Computed values

Formula	Space group	Theory	Remark	Energy of mixing ΔE_mix (reference states: Sc2InN3 and Sc2AlN3, both in space group I4/mmm) [meV per atom]
orthorhombic InAlSc4N6	Cmmm	PBEsol	doubtful: the cell and its end members may not have kept one structure	20.35